| Crystal | System | Theory | Remark | Ea,app (from the gas-phase reactant) [eV] |
|---|---|---|---|---|
| (CH3)2NNH2(ads) → CH3N(CH2)NH2(ads) + H(ads) on Ru(0001) at a CH2CHCH2 precoverage of 2.9 nm⁻² | 1.02 nm² cell | RPBE//rev-vdW-DF2 | any barrier to entering the layer is left out | 1.53 |
| reaction MoCp2Cl2* → MoCpCl2* + (Cp)* on Mo(110) precovered with 11.4 H per nm² | 1.75 nm² cell | r2SCAN+rVV10//rev-vdW-DF2 | the same calculation in rev-vdW-DF2 missed its lab check on clean surfaces' barriers; any barrier to entering the layer is left out; DFT didn't follow the whole path | -1.15 |
| surface reaction CH3CH2OH* → CH3CH2O* + H* over Ir(111) in the presence of 3.1 adsorbed acac groups per nm² | 1.61 nm² cell, acac: acetylacetonate | r2SCAN+rVV10//rev-vdW-DF2 | the same calculation in rev-vdW-DF2 missed its lab check on clean surfaces' barriers; the layer has a lower arrangement that the search missed; the layer rearranges into a lower form than its reference; the search may have missed a lower arrangement of the layer; any barrier to entering the layer is left out | 0.08 |
| reaction Rh(EtCp)(chd)* → Rh(chd)* + (EtCp)* on Rh(111) precovered with 5.7 NH per nm² | 1.57 nm² cell, chd: 1,3-cyclohexadiene | RPBE//rev-vdW-DF2 | DFT didn't follow the whole path | 3.08 |